* first transition state in the aqueous cleavage of the Ge-O bond of Ge(OH)3-OSiH3 (a cluster model of SiGe's oxide) by HF2⁻, 3 further explicit waters, etchant at 1 mol/L, associative path; at this point: Ge-F forms: ωB97M-V/SMD//B3LYP-D4 Ge-O Wiberg bond order (bond to the leaving group) 0.66, intrinsic atomic orbital charge on the central Ge 1.75 e, intrinsic atomic orbital charge on the leaving O -0.97 e, Ge-F Wiberg bond order (forming bond) 0.14
* dimerized (100) surface of Si0.5Ge0.5 with (2×1) periodicity and one hydrogen atom adsorbed on each dimer atom, O atom (in ClMoO2; bonded to Mo; one of 2 alike) of the adsorbed product of the step Si-H* + MoO2Cl2 → Si-MoO2Cl* + HCl, at a coverage of 0.82/nm²: HSE06 ΔSCF on r2SCAN+rVV10 geometries (remark: not checked against measurements; one random arrangement of the alloy; the product may have lower forms; less sure, as electrons probably drifted into a level that the hole pulls down) core-level O 1s binding-energy shift (relative to O bonded to Mo in gaseous MoO2Cl2) -3.32 eV
* CHNH2 adsorbed on Al-terminated Al3Ti(110): r2SCAN+rVV10//rev-vdW-DF2 (remark: the same calculation in rev-vdW-DF2 missed its lab check) formation energy (against CH4(g), NH3(g) and H2(g)) 1.54 eV
* gaseous CdO, name: cadmium monoxide: ωB97M-V//ωB97X-D3(BJ) (remark: spin-contaminated; not a one-electron transition, so may not be a spectrum's first strong band; the neutral has a lower form) change in the anion's energy on relaxing from the neutral's geometry -0.01 eV